DFT results

Formula & Case & Functional & Remark & Segregation energy from a substitutional site in bulk Ir (negative if bound) [eV] \\
\hline
Cu-doped Ir Σ5 (310)[001] symmetric tilt grain boundary (fcc) & one Ir atom replaced by solute per 0.94 nm² of GB, 2.3 Å from the boundary plane & DFT (r2SCAN) & this method missed its lab check & 0.04 \\